DFT results

mercury(II) metavanadate (No. 15) / r2SCAN+rVV10 / magnetic moment 0.0 μ_B/atom
K5Na7O6 (No. 1), non-spin-polarized / r²SCAN / volume per atom 17 Å3/atom
BaIn2GeS6 (No. 1) / r2SCAN+rVV10 / mass per unit volume 4.14 g/cm³ / formation energy ΔEcp relative to the most competing phases 13 meV per atom / E_coh per atom 4.05 eV atom⁻¹
delta-gallium selenide (No. 186) / r2SCAN+D3 / magnetic moment 0.0 μ_B/atom
Cs4K2Ni2O7 (No. 12) / r2SCAN+rVV10 / magnetic moment 0.0 μ_B/atom
Na2CrTe2 (No. 71) / r²SCAN / volume per atom 34 Å3/atom
FeRhTe (No. 216) / r²SCAN / maximum local magnetic moment 3.44 μ_B / spontaneous magnetization 0.00 T / E(lowest non-FM order) − E(FM) -53 meV per magnetic atom
lithium iron(III) phosphate (No. 148) / r2SCAN+U / magnetic moment 0.0 μ_B/atom
Mg3Sc2Si3O12 (No. 230) / r²SCAN / mass per unit volume 3.51 g/cm³ / formation energy ΔEcp relative to the most competing phases 90 meV per atom / E_coh per atom 6.25 eV atom⁻¹
MgZnO2 (No. 141) / r²SCAN / mass per unit volume 5.32 g/cm³ / formation energy ΔEcp relative to the most competing phases 46 meV per atom
Na2LuBiS4 (No. 119) / r2SCAN+rVV10 / magnetic moment 0.0 μ_B/atom
Pd7As2Te2 (No. 44) / r²SCAN / volume per atom 18 Å3/atom
TlAg3O3 (No. 189) / r²SCAN / formation energy from the elements -0.2 eV atom⁻¹
Mn3AsN (No. 115) / r²SCAN / mass per unit volume 6.09 g/cm³ / E_coh per atom 3.92 eV atom⁻¹ / density of states at the Fermi level 0.13 per eV per atom
CsNi2As2 (No. 15) / r²SCAN / mass per unit volume 5.76 g/cm³ / formation energy ΔEcp relative to the most competing phases 7 meV per atom / E_coh per atom 3.61 eV atom⁻¹ / density of states at the Fermi level 0.41 per eV per atom
La6CoInSi (No. 71) / r²SCAN (remark: the magnetic order is undecided) / maximum local magnetic moment 1.06 μ_B / spontaneous magnetization 0.00 T / magnitude of the spin polarization at the Fermi level 13 % / E(lowest non-FM order) − E(FM) 3 meV per magnetic atom